Computed values

According to rev-vdW-DF2, BN (F-43m) has a relative energy E_rel (reference: P63/mmc structure) of -7.44 meV per atom.